Calculated properties

PBE+D3(BJ) run on trigonal LiGaS₂ (space group P3̄m1), phosphorus substitutional on sulfur, site fraction 1/18 (remark: doubtful: it includes the strain energy of another functional's geometry) finished: substitutional energy = 2.60 eV
GGA-PBE run on LiInO2 (space group R-3m), N substituting for O, 1 in 14 (remark: doubtful: it includes the strain energy of another functional's geometry) finished: substitutional energy = 4.80 eV
DFT-LDA run on monoclinic Sn₂Si₃GeN₈ (space group Pm), hafnium substitutional on tin (site 1 of 2), site fraction 1/4 (remark: doubtful: it includes the strain energy of another functional's geometry) finished: substitutional energy = -4.02 eV
r²SCAN run on Bi2Ti4O11 (space group C2/m), Pb substituting for Bi, 1 in 4 (remark: doubtful: it includes the strain energy of another functional's geometry) finished: substitutional energy = 1.35 eV
MACE-MPA-0 (machine-learned potential) run on SnSi11 (space group P3m1), Sb substituting for Si (site 7 of 11), 1 in 44 finished: substitutional energy = 0.49 eV
DFT-LDA run on hexagonal Mg₃BN₃, zinc substitutional on boron, site fraction 1/8 (remark: doubtful: it includes the strain energy of another functional's geometry) finished: substitutional energy = 3.50 eV
PBE+D3(BJ) run on mitrofanovite Pt3Te4 (space group R-3m), Cl substituting for Te (site 2 of 2), 1 in 16 finished: substitutional energy = 0.46 eV
revPBE run on orthorhombic In₂BrI (space group Amm2), chlorine substitutional on bromine, site fraction 1/6 (remark: doubtful: it relaxed to a cell whose proportions differ from the given one's by over 8%) finished: substitutional energy = -0.20 eV
SevenNet-0 (machine-learned potential) run on trigonal GaAl₃As₄ (space group P3̄m1), cadmium substitutional on aluminum (site 2 of 2), site fraction 1/12 finished: substitutional energy = 0.61 eV
PET-OMat-S (machine-learned potential) run on rhombohedral PbCdSeTe (space group R3m), antimony substitutional on tellurium, +3% biaxial strain in the (0001) plane (indexed on the ordered cell), 1 in 7 finished: substitutional energy = 1.22 eV
MACE-MPA-0 (machine-learned potential) run on cuprostibite (Cu₂Sb), bismuth substitutional on antimony, site fraction 1/8 finished: substitutional energy = 0.36 eV
GGA-PBEsol run on trigonal BaGa₂H₂ (space group P3̄m1), aluminum substitutional on gallium, site fraction 1/12 finished: substitutional energy = 0.25 eV
PET-OMat-S (machine-learned potential) run on NiCuAl5 (space group R3m), In substituting for Al (site 3 of 5), 1 in 20 finished: substitutional energy = 0.91 eV
r²SCAN run on orthorhombic Mg₂SnSe₃ (space group Immm), bismuth substitutional on tin, site fraction 1/5 finished: substitutional energy = 1.35 eV
GGA-PBE run on Os (space group P63/mmc), Ru substituting for Os, 1 in 36 finished: substitutional energy = -0.04 eV
PBE+D4 run on trigonal In₃GaTeSe₃ (space group P3m1), sulfur substitutional on tellurium, site fraction 1/4 (remark: doubtful: it includes the strain energy of another functional's geometry) finished: substitutional energy = -0.90 eV
PET-OMat-S (machine-learned potential) run on trigonal Zn₃Si₂GeN₆ (space group P31m), aluminum substitutional on silicon, site fraction 1/6 finished: substitutional energy = -0.47 eV
GGA-PBEsol run on rhombohedral InGa₂AlO₆ (space group R3), silicon substitutional on gallium (site 2 of 2), site fraction 1/8 finished: substitutional energy = -0.70 eV
GGA-PBEsol run on In2GaAlO6 (space group P-6m2), Si substituting for Al, 1 in 4 finished: substitutional energy = 1.90 eV
PET-OMAD-S (machine-learned potential) run on trigonal SnGe₅Si₂ (space group P3m1), phosphorus substitutional on silicon (site 2 of 2), site fraction 1/8 finished: substitutional energy = 0.33 eV
SevenNet-0+D3(BJ) (machine-learned potential) run on triclinic Bi₃SbSe₃Te₃ (space group P1), tin substitutional on bismuth (site 1 of 3), site fraction 1/9 finished: substitutional energy = -0.11 eV
GGA-PBEsol run on CdHgTe2 (space group P-4m2), Bi substituting for Cd, 1 in 8 (remark: doubtful) finished: substitutional energy = 1.75 eV
GGA-PBEsol run on CuPt-ordered InGaAs₂ (space group R3m), tin substitutional on indium, site fraction 1/7 (remark: doubtful) finished: substitutional energy = 0.73 eV
GGA-PBE run on cubic Ba₂ZrTiO₆ (space group Fm3̄m), lead substitutional on barium, site fraction 1/8 finished: substitutional energy = 4.04 eV